When the third transition state in the aqueous cleavage of the Ti-O bond of TiF3-OSi(OH)3 (a cluster model of a silicate of Ti) by HF with H3O⁺ (3 further explicit waters, etchant at 1 mol/L, its parts already together, a path on which the metal first binds the new group; at this point: Ti-O breaks) is calculated with ωB97M-V/SMD//B3LYP-D4, the Ti-O Wiberg bond order (bond to the leaving group) is 0.03, the IAO net charge q(Ti) of the central atom is 1.71 e and the intrinsic atomic orbital (IAO) charge of the departing oxygen is -0.91 e.

We ran DD-RSH-CAM on substitutional Ba on the Cd site in zinc blende CdTe in No. 216 (remark: spin-orbit coupling matters here, and is left out; a charge may not be stable) and found that its (0/2+) CTL above the VBM is 0.18 eV and its (0/2+) CTL below the CBM is 1.78 eV.